Computed values

r²SCAN gives VIr₂Pt in P4/mmm a vanadium 3d occupation number per atom of 3.8, a mean energy of the filled vanadium 3d states measured from the Fermi level of -2.57 eV, an iridium 5d occupation number per atom of 7.9, a mean energy of the filled iridium 5d states measured from the Fermi level of -3.69 eV, a platinum 5d occupation number per atom of 8.8 and a mean energy of the filled platinum 5d states measured from the Fermi level of -4.65 eV. r²SCAN gives BaMgPtZn2 in Imm2 an average Ba Bader charge of 1.22 e, an average Mg Bader charge of 1.42 e, an average Pt Bader charge of -1.76 e and an average Zn Bader charge of -0.44 e. r²SCAN predicts that V₃FeRu in C2/m has an atomic volume of 12.9 Å³/atom. r²SCAN predicts that Sr₂ZnAl in Amm2 has a reflectance dip wavelength of 530 nm and a reflectivity at the dip wavelength of 39 %. r²SCAN predicts that NaBi₅Ta₄O₁₈ in Cm has an oxygen 2p occupation number per atom of 5.0 and an occupied O 2p band centre relative to the VBM of -2.40 eV. r²SCAN + spin-orbit coupling gives BaP3 in C2/m a r2SCAN band gap with spin-orbit coupling of 0.79 eV. r²SCAN+rVV10 predicts that NaLiCeCl₆ in P-31c has an atomic volume of 25.3 Å³/atom. r²SCAN+U+rVV10 predicts that TlHgVCl4 in P21/m has a shortest V–Cl bond length of 2.22 Å and a shortest Tl–Hg bond length of 3.22 Å. r²SCAN predicts that CoZn₈ in I4/mmm has a shortest Co–Zn bond length of 2.59 Å and a NN Zn–Zn separation of 2.62 Å. r²SCAN gives Cd₃V₂O₈ in Cmce an atomic volume of 13.3 Å³/atom. r²SCAN gives Ca₃GaAlGe₂ in Imm2 a gallium 4s occupation number per atom of 1.2, a mean energy of the filled gallium 4s states measured from the Fermi level of -7.05 eV, a gallium 4p occupation number per atom of 2.7, a mean energy of the filled gallium 4p states measured from the Fermi level of -2.86 eV, an aluminum 3p occupation number per atom of 2.5 and a mean energy of the filled aluminum 3p states measured from the Fermi level of -3.08 eV. r²SCAN gives Co2Al2Si in P-3m1 a bulk modulus B of 175 GPa. r²SCAN+rVV10 gives Ag2MnP2S6 in C2/c a calculated hydrostatic deformation potential of the lowest direct gap (dE/d ln V) of 1.45 eV, a d ln M/d ln V of 0.05 and a K of 35.5 GPa. r²SCAN predicts that La4Mg5Co2 in P2/m has a shortest La–Co bond length of 2.65 Å, a shortest Mg–Co bond length of 3.03 Å and a NN Mg–Mg separation of 3.05 Å. r²SCAN+rVV10 gives C₄H₇N₃O₃ in P2₁/c a ⟨V_Bader⟩(C) of 9.3 Å^3, a ⟨V_Bader⟩(H) of 4.8 Å^3, a ⟨V_Bader⟩(O) of 15.7 Å^3 and a ⟨V_Bader⟩(N) of 9.9 Å^3. r²SCAN gives CuPaS₃ in Cmcm an a-axis electron effective mass of 5.0 mₑ, a m_e*[001] of 9.8 mₑ and a m_e*[010] of 26 mₑ.